Simulation summary

Cu4 Hf3 Si6 (space group #139) | r2SCAN meta-GGA | imaginary part of the dielectric constant due to interband transitions at 0.5 eV 45 | imaginary part of the dielectric constant due to interband transitions at 0.75 eV 49 | imaginary part of the dielectric constant due to interband transitions at 1 eV 37 | imaginary part of the dielectric constant due to interband transitions at 1.25 eV 29 | imaginary part of the dielectric constant due to interband transitions at 1.5 eV 30 | imaginary part of the dielectric constant due to interband transitions at 2 eV 24
In3 Nb12 Zn1 (space group #47) | r2SCAN meta-GGA | imaginary part of the dielectric constant due to interband transitions at 0.5 eV 141 | imaginary part of the dielectric constant due to interband transitions at 0.75 eV 59 | imaginary part of the dielectric constant due to interband transitions at 1 eV 25 | imaginary part of the dielectric constant due to interband transitions at 1.25 eV 30 | imaginary part of the dielectric constant due to interband transitions at 1.5 eV 34 | imaginary part of the dielectric constant due to interband transitions at 2 eV 26